- CeNd2Os2 in Immm, No. 71: DFT (PBEsol) shear modulus 37 GPa, Young's modulus of elasticity 99 GPa
- CoPb2 in I4/mcm: DFT (r2SCAN) shear modulus 28 GPa, Young's modulus of elasticity 71 GPa
- Bi4Hg3Sb2 in P-1, No. 2: r2SCAN+rVV10 shear modulus 10 GPa, Young's modulus of elasticity 27 GPa
- CoCu2O4 in Fd-3m, No. 227: r2SCAN+U+rVV10 shear modulus 64 GPa, Young's modulus of elasticity 173 GPa
- Ba3O6Sc2 in I4/mmm, No. 139: DFT (r2SCAN) shear modulus 49 GPa, Young's modulus of elasticity 126 GPa
- GeMnPd in P-62m, No. 189: DFT (r2SCAN) shear modulus 36 GPa, Young's modulus of elasticity 97 GPa
- Eu3InO in Pm-3m, No. 221: DFT (r2SCAN) shear modulus 30.2 GPa, Young's modulus of elasticity 76 GPa
- AsIn2Sb in P-4m2, No. 115: r2SCAN+rVV10 shear modulus 25 GPa, Young's modulus of elasticity 64 GPa